Task: estimate the r²SCAN+rVV10 result for MgTe [P63/mmc].
Answer: hole effective mass in the heaviest direction 0.65 m0, vertical energy spacing from the valence band edge to the next band below 1.06 eV, closest approach in energy of the next band to the lowest conduction band in the vicinity of the CBM 1.21 eV and minimum energy spacing between the highest and second-highest valence bands near the band edge 0.95 eV

Task: estimate the r²SCAN+rVV10 result for CsI2Br [Pnma].
Answer: hole effective mass in the heaviest direction 11.73 m0, vertical energy spacing from the valence band edge to the next band below 0.09 eV, closest approach in energy of the next band to the lowest conduction band in the vicinity of the CBM 0.00 eV, minimum energy spacing between the highest and second-highest valence bands near the band edge 0.00 eV, max(⟨me*⟩, ⟨mh*⟩) 4.78 m0 and electron–hole mass asymmetry (larger mean mass divided by smaller) 2.08

Task: estimate the r2SCAN result for Sr3PbO4 [R3m].
Answer: hole effective mass in the heaviest direction 0.392 m0 and vertical energy spacing from the valence band edge to the next band below 2.54 eV

Q: What does r2SCAN give for SrBeO2 [R-3c, #167]?
A: The hole effective mass in the heaviest direction is 4.39 m0, the vertical energy spacing from the valence band edge to the next band below is 0.00 eV, the closest approach in energy of the next band to the lowest conduction band in the vicinity of the CBM is 1.57 eV, the minimum energy spacing between the highest and second-highest valence bands near the band edge is 0.00 eV, the abs(Ec↑ − Ec↓) is 0.00 eV and the absolute VBM offset between spin channels is 0.00 eV.

Task: estimate the r2SCAN result for Li2NbS3 [P-1, #2].
Answer: hole effective mass in the heaviest direction 7.12 m0, vertical energy spacing from the valence band edge to the next band below 0.96 eV, closest approach in energy of the next band to the lowest conduction band in the vicinity of the CBM 0.31 eV, minimum energy spacing between the highest and second-highest valence bands near the band edge 0.74 eV, abs(Ec↑ − Ec↓) 0.00 eV and absolute VBM offset between spin channels 0.00 eV

Q: What does r2SCAN give for LuSc(BO3)2 [P2/c, #13]?
A: The hole effective mass in the heaviest direction is 2.89 m0, the vertical energy spacing from the valence band edge to the next band below is 0.34 eV, the closest approach in energy of the next band to the lowest conduction band in the vicinity of the CBM is 0.11 eV, the minimum energy spacing between the highest and second-highest valence bands near the band edge is 0.03 eV, the abs(Ec↑ − Ec↓) is 0.00 eV and the absolute VBM offset between spin channels is 0.00 eV.

Task: estimate the r2SCAN result for double perovskite Ba2YSbO6.
Answer: hole effective mass in the heaviest direction 2.19 m0, vertical energy spacing from the valence band edge to the next band below 0.00 eV, closest approach in energy of the next band to the lowest conduction band in the vicinity of the CBM 0.48 eV and minimum energy spacing between the highest and second-highest valence bands near the band edge 0.00 eV

Q: What does r²SCAN+rVV10 give for NaYZnSe3 [R3m, #160]?
A: The hole effective mass in the heaviest direction is 4.55 m0, the vertical energy spacing from the valence band edge to the next band below is 0.00 eV, the closest approach in energy of the next band to the lowest conduction band in the vicinity of the CBM is 1.50 eV and the minimum energy spacing between the highest and second-highest valence bands near the band edge is 0.00 eV.

Q: What does r2SCAN give for Tl2TiO3 [Cmcm, #63]?
A: The hole effective mass in the heaviest direction is 2.03 m0, the vertical energy spacing from the valence band edge to the next band below is 0.31 eV, the closest approach in energy of the next band to the lowest conduction band in the vicinity of the CBM is 0.05 eV and the minimum energy spacing between the highest and second-highest valence bands near the band edge is 0.11 eV.

Q: What does r2SCAN give for brannerite-type zinc metavanadate [C2/m, #12]?
A: The hole effective mass in the heaviest direction is 3.78 m0, the vertical energy spacing from the valence band edge to the next band below is 0.87 eV, the closest approach in energy of the next band to the lowest conduction band in the vicinity of the CBM is 0.02 eV, the minimum energy spacing between the highest and second-highest valence bands near the band edge is 0.54 eV, the abs(Ec↑ − Ec↓) is 0.00 eV and the absolute VBM offset between spin channels is 0.00 eV.

Task: estimate the r2SCAN result for NaAgPdCl6 [P312, #149].
Answer: hole effective mass in the heaviest direction 1.118 m0, vertical energy spacing from the valence band edge to the next band below 0.51 eV, largest effective mass of either carrier type along any direction 1.12 m0 and heavier of the conduction- and valence-band DOS masses 1.56 m0

Q: What does r²SCAN+rVV10 give for Sr2ZnO2Cl2 [I4/mmm, #139] (remark: or more)?
A: The hole effective mass in the heaviest direction is 50 m0.

Q: What does r²SCAN+rVV10 give for Li3AcBi2 [P-3m1, #164]?
A: The hole effective mass in the heaviest direction is 0.76 m0, the vertical energy spacing from the valence band edge to the next band below is 0.09 eV, the closest approach in energy of the next band to the lowest conduction band in the vicinity of the CBM is 1.29 eV, the minimum energy spacing between the highest and second-highest valence bands near the band edge is 0.01 eV, the max(⟨me*⟩, ⟨mh*⟩) is 0.32 m0 and the electron vs. hole anisotropy contrast is 9.0.

Q: What does r2SCAN give for BiGeAsO6 [P312]?
A: The hole effective mass in the heaviest direction is 0.79 m0, the vertical energy spacing from the valence band edge to the next band below is 1.51 eV, the closest approach in energy of the next band to the lowest conduction band in the vicinity of the CBM is 1.25 eV and the minimum energy spacing between the highest and second-highest valence bands near the band edge is 1.32 eV.

Task: estimate the r²SCAN+rVV10 result for thallium bismuth disulfide (TlBiS2) [R-3m, #166].
Answer: hole effective mass in the heaviest direction 0.33 m0, vertical energy spacing from the valence band edge to the next band below 1.79 eV, closest approach in energy of the next band to the lowest conduction band in the vicinity of the CBM 1.35 eV, minimum energy spacing between the highest and second-highest valence bands near the band edge 1.68 eV and largest effective mass of either carrier type along any direction 0.33 m0

Q: What does r2SCAN give for Zn3MoN4 [Pmn21]?
A: The hole effective mass in the heaviest direction is 2.02 m0, the vertical energy spacing from the valence band edge to the next band below is 0.46 eV, the closest approach in energy of the next band to the lowest conduction band in the vicinity of the CBM is 0.00 eV and the minimum energy spacing between the highest and second-highest valence bands near the band edge is 0.39 eV.